Simulation summary

Crystal  Symmetry  System  Functional  Average DOS within approximately ±0.2 eV of the Fermi level [states/eV per atom]
trigonal Zn3N2 (zinc nitride)  No. 164  -  GGA-PBEsol  0.035
hexagonal Mo3Rh2Pt  No. 187  constrained to the Mo3Rh2Ni lattice  PBEsol+SOC  0.808